Computed values

1. atomic H adsorbed on bare Cu2O(111), coverage 0.81 per nm²: ωB97M-V//r2SCAN+rVV10 (remark: not checked against measurements; distant slab atoms move, so it may depend on the cell's size; the surface is metastable, as it has a lower form) adsorption energy (negative if bound) -2.02 eV, adsorption energy (against half a free H2 molecule) 0.33 eV
2. cyclohexene adsorbed on hydroxylated α-Al2O3(0001), with 15.3 bridging OH per nm², molecular adsorption, coverage 0.73 nm⁻²: r2SCAN+rVV10 (remark: not checked against measurements) adsorption energy (negative if bound) -0.58 eV
3. H2S on amorphous SiO2 with 2.1 trimethylsiloxy (OSiMe3) and 2.1 OH groups per nm², molecular adsorption, coverage 0.69 nm⁻²: RPA@PBEsol//r2SCAN+rVV10 (remark: not checked against measurements; one small patch, and a learned potential made the glass; the surface is metastable, as it has a lower form) adsorption energy (negative if bound) -0.24 eV
4. SiMe2Cl2 adsorbed on Ru(0001), with a full layer of H in fcc hollows, molecular adsorption, coverage 0.99 nm⁻²: r2SCAN+rVV10 (remark: not checked against measurements) adsorption energy (negative if bound) -0.44 eV
5. adsorbed CH2 on bare Co(0001), molecular adsorption, coverage 1.19 nm⁻²: rev-vdW-DF2 (remark: the same calculation in r2SCAN+rVV10 missed its lab check) adsorption energy (negative if bound) -4.24 eV
6. adsorbed C2H6 on hydroxylated bixbyite-type Y2O3(111), 3.1 bridging OH/nm², molecular adsorption, coverage 0.52 nm⁻²: RPBE-D3//r2SCAN+rVV10 (remark: not checked against measurements) adsorption energy (negative if bound) -0.39 eV
7. SiCl4 adsorbed on Si-terminated tetragonal MoSi2(112): optB88-vdW//rev-vdW-DF2 (remark: the same calculation in rev-vdW-DF2 missed its lab check) adsorption energy (negative if bound) -0.52 eV, formation energy (against HCl(g), SiH4(g) and H2(g)) -3.77 eV
8. SiI4 adsorbed on the hydroxylated anatase TiO2 (001) surface (4.7 terminal OH nm⁻²), molecular adsorption, coverage 0.78 nm⁻²: rev-vdW-DF2//r2SCAN+rVV10 (remark: not checked against measurements; the real surface's reconstruction is left out) adsorption energy (negative if bound) -0.58 eV
9. SiMe2(NMe2)2 adsorbed on bare Mo(110), coverage 0.89 per nm², intact: rev-vdW-DF2 (remark: the same calculation in r2SCAN+rVV10 missed its lab check; at best metastable, as a reacted form is lower in r2SCAN+rVV10) adsorption energy (negative if bound) -1.55 eV
10. AlMe3 adsorbed on amorphous InGaZnO4 with 6.9 OH per nm², molecular adsorption, coverage 0.86 nm⁻²: r2SCAN+rVV10 (remark: not checked against measurements; one small patch, and a learned potential made the glass; counts from the monomer, though the vapour can be largely dimers; the surface is metastable, as it has a lower form; at best metastable, as a reacted form is lower in r2SCAN+rVV10) adsorption energy (negative if bound) -1.85 eV
11. TiCl4 adsorbed on Ge(100)-(2×1) with one SH and one H per dimer, all SH on the same side of the row, molecular adsorption, coverage 0.78 nm⁻²: rev-vdW-DF2//r2SCAN+rVV10 (remark: not checked against measurements) adsorption energy (negative if bound) -0.38 eV
12. RuCl3(ads) on RuAl(100) with Al termination: optB88-vdW//rev-vdW-DF2 (remark: the same calculation in rev-vdW-DF2 missed its lab check; a bond is so stretched that an adsorbate may be little more than its pieces; some starts fell apart, so it may be short-lived) adsorption energy (negative if bound) -6.00 eV, formation energy (against Ru(s), HCl(g) and H2(g)) -3.55 eV
13. AlCl3 adsorbed on Al-terminated θ-CuAl2(001) precovered with 15.7 Al per nm², 1.46 nm² cell: r2SCAN+rVV10//rev-vdW-DF2 (remark: the same calculation in rev-vdW-DF2 missed its lab check on clean surfaces) adsorption energy (negative if bound) -1.81 eV, change in adsorption energy from the clean surface (positive if weaker) -0.01 eV
14. InMe3 adsorbed on W(110), with half a layer of O in threefold hollows (2×1), molecular adsorption, coverage 0.88 nm⁻²: vdW-DF2 (remark: not checked against measurements; at best metastable, as a reacted form is lower in r2SCAN+rVV10) adsorption energy (negative if bound) -0.69 eV
15. WF6 adsorbed on Si0.5Ge0.5(100)-(2×1), with one H on each dimer atom, coverage 0.82 per nm², intact: HSE06-D3//r2SCAN+rVV10 (remark: not checked against measurements; the gap nearly closes, so it's sensitive to the cell and method; one random arrangement of the alloy) adsorption energy (negative if bound) -0.42 eV
16. Ni(CO)4 adsorbed on Al/Ni-terminated NiAl(110) precovered with 22.4 Ni per nm², 0.94 nm² cell: optB88-vdW//rev-vdW-DF2 (remark: the same calculation in rev-vdW-DF2 missed its lab check on clean surfaces; the surface itself rearranges; an adsorbed state may be short-lived; it may split as it lands) adsorption energy (negative if bound) -2.73 eV
17. adsorbed NH3 on bare Nb(110), molecular adsorption, coverage 0.81 nm⁻²: RPBE (remark: the same calculation in r2SCAN+rVV10 missed its lab check) adsorption energy (negative if bound) -0.61 eV
18. acetic acid adsorbed on fluorinated β-Ga2O3(010), with 2.9 terminal F and 8.7 bridging F per nm², molecular adsorption, coverage 0.73 nm⁻²: r2SCAN+rVV10 (remark: not checked against measurements; the surface is metastable, as it has a lower form) adsorption energy (negative if bound) -1.89 eV
19. NH3 adsorbed on fluorinated bixbyite In2O3(111), with 10.1 F per nm², coverage 0.56 per nm², intact: r2SCAN+rVV10 (remark: not checked against measurements; one of several forms of this termination; a bond of the surface opens) adsorption energy (negative if bound) -1.79 eV
20. NH2 on Si(111) whose top Si atoms each carry one H, molecular adsorption, coverage 0.87 nm⁻²: RPBE-D3//r2SCAN+rVV10 (remark: not checked against measurements; at best metastable, as a reacted form is lower in r2SCAN+rVV10; a bond of the surface opens) adsorption energy (negative if bound) -1.14 eV
21. O2 adsorbed on fluorinated wurtzite ZnO(10-10), with 11.9 F per nm², coverage 0.75 per nm², intact: HSE06-D3//r2SCAN+rVV10 (remark: not checked against measurements; the surface is metastable, as it has a lower form) adsorption energy (negative if bound) -0.12 eV
22. C2H2/Ti5Si3(0001) with mixed Si/Ti termination: optB88-vdW//rev-vdW-DF2 (remark: the same calculation in rev-vdW-DF2 missed its lab check; the program warned about an electronic state) adsorption energy (negative if bound) -4.22 eV, formation energy (against CH4(g) and H2(g)) 0.21 eV
23. AlMe2Cl adsorbed on β-Si3N4(0001) with 6.0 Cl and 6.0 NH per nm², molecular adsorption, coverage 0.67 nm⁻²: RPA@PBEsol//r2SCAN+rVV10 (remark: not checked against measurements; counts from the monomer, though the vapour can be largely dimers; at best metastable, as a reacted form is lower in r2SCAN+rVV10) adsorption energy (negative if bound) -0.32 eV
24. SiCl3 adsorbed on bare Cu(111), coverage 1.14 per nm², intact: rev-vdW-DF2 (remark: the same calculation in r2SCAN+rVV10 missed its lab check) adsorption energy (negative if bound) -2.27 eV